bare Ru(0001) surface, Cl atom (bonded to 3 Ru of the surface; one of 3 alike) of the adsorbed product of the step MoCl3* → MoCl2* + Cl* (earlier: MoCl5 dissociates at its bond to Cl, then the fragment gives Cl to the face), areal coverage of 0.99 per square nanometer / RPBE ΔSCF on r²SCAN+rVV10 geometries (remark: its lab check passed, but had no case like this; the product may have lower forms) / Cl 2p3/2 binding energy (referenced to the Fermi level, calibrated to one measured line): 198.90 eV
(101) surface of α-cristobalite SiO<sub>2</sub> with a single-silanol density of 4.9 nm⁻², Cl atom (in Cl3HHfInO2; bonded to Hf; accepting 2 H bonds from O) of the adsorbed product of the step In-O-H* + HfCl4 → In-O-HfCl3* + HCl (earlier: InMe3 binds at O-H and loses Me as CH4, then H2O replaces the grafted group's Me with OH, releasing CH4 (twice)), areal coverage of 0.61 per square nanometer / r²SCAN ΔSCF on r²SCAN+rVV10 geometries (remark: its lab check passed, but had no case like this; the product may have lower forms) / Cl 2p3/2 core-level binding energy (CLBE, from the surface's pre-adsorption vacuum level, aligned to one measured peak): 204.94 eV
(-111)-oriented monoclinic HfO<sub>2</sub> after surface hydroxylation (2.3 × 10¹⁴ terminal and 2.3 × 10¹⁴ bridging OH groups/cm²), Cl atom (in Cl4Ta; bonded to Ta, and to Hf of the surface; Cl-Ta 2.44 Å, Cl-surface Hf 2.81 Å) of the adsorbed product of the step O-H* + TaCl5 → O-TaCl4* + HCl, areal coverage of 0.76 per square nanometer / HSE06 ΔSCF on r²SCAN+rVV10 geometries (remark: its lab check passed, but had no case like this; the product may have lower forms) / Cl 2p3/2 core-level binding energy (CLBE, from the surface's pre-adsorption vacuum level, aligned to one measured peak): 203.77 eV
am-Al<sub>2</sub>O<sub>3</sub> with a surface OH concentration of 7.2 per nm², Cl atom (in a molecule with no bond to the surface; bonded to Si; accepting an H bond from O) of intact adsorbed SiMe3Cl, areal coverage of 0.90 per square nanometer / PBEsol ΔSCF on r²SCAN+rVV10 geometries (remark: its lab check passed, but had no case like this; one small patch, and a learned potential made the glass; the surface is metastable, as it has a lower form; at best metastable, as a reacted form is lower) / Cl 2p3/2 core-level binding energy (CLBE, from the surface's pre-adsorption vacuum level, aligned to one measured peak): 204.68 eV
Mo(110), with half a layer of O in threefold hollows (2×1), Cl atom (in AlCl2; bonded to Al; Cl-Al 2.12 Å) of reacted AlCl3 (split into AlCl2 (on O) and Cl (on Mo)), coverage 0.89 per nm² / PBEsol ΔSCF on r²SCAN+rVV10 geometries (remark: its lab check passed, but had no case like this; other products may be lower) / Cl 2p3/2 binding energy (referenced to the Fermi level, calibrated to one measured line): 198.96 eV
bare Si(100), with buckled dimers (p(2×2)), Cl atom (in AlCl2; bonded to Al; one of 2 alike) of reacted AlMeCl2 (split into AlCl2 (on Si) and CH3 (on Si)), coverage 0.85 per nm² / HSE06 ΔSCF on r²SCAN+rVV10 geometries (remark: its lab check passed, but had no case like this; other products may be lower) / Cl 2p3/2 core-level binding energy (CLBE, from the surface's pre-adsorption vacuum level, aligned to one measured peak): 204.56 eV
bare Ir(111) surface, Cl atom (bonded to Si, and to Ir of the surface; Cl-Si 2.18 Å, Cl-surface Ir 2.49 Å) of intact adsorbed SiHCl3, areal coverage of 0.98 per square nanometer / r²SCAN ΔSCF on r²SCAN+rVV10 geometries (remark: its lab check passed, but had no case like this; partly dissociated, with a bond stretched by over 18%; at best metastable, as a reacted form is lower) / Cl 2p3/2 binding energy (referenced to the Fermi level, calibrated to one measured line): 198.93 eV
β-Si3N4(0001) with 6.0 NH2 and 6.0 NH per nm², Cl atom (bonded to Hf; accepting an H bond from N; one of 3 alike) of intact adsorbed HfCl4, coverage 0.67 per nm² / HSE06 ΔSCF on r²SCAN+rVV10 geometries (remark: its lab check passed, but had no case like this) / Cl 2p3/2 core-level binding energy (CLBE, from the surface's pre-adsorption vacuum level, aligned to one measured peak): 203.50 eV
bare RuAl(110), Cl atom (bonded to Nb) of intact adsorbed NbCl5, coverage 1.00 per nm² / RPBE ΔSCF on r²SCAN+rVV10 geometries (remark: its lab check passed, but had no case like this; at best metastable, as a reacted form is lower; a charge-transfer final state, so the main line may lie higher) / Cl 2p3/2 binding energy (referenced to the Fermi level, calibrated to one measured line): 197.36 eV